First-principles data

At the HSE06 hybrid DFT level, theta-CuGa2(001) surface [P4/mmm] (film 11.5 angstroms in thickness) shows a computed energy gap of 0.00 eV. According to evGW@r2SCAN, a neutral Ga-on-Al antisite in Ga3AlSe2S2 [P3m1] (32-atom cell) has a computed largest eigenvalue gap in the neighborhood of the Fermi level of 2.415 eV and a computed E_LUMO − E_HOMO of 2.415 eV.